- rock-salt strontium monosulfide [Fm-3m], uniaxial strain ∥ [111]: +2.4%, transverse dimensions constant: GW (G₀W₀@PBE) computed band gap Eg 3.92 eV [experimental value: unstrained SrS (rock salt, Fm-3m): band gap 4.3 eV (indirect)]
- VSb2 (vanadium diantimonide) [I4/mcm], cell parameters taken from TiSb2: PBE computed band gap Eg 0.00 eV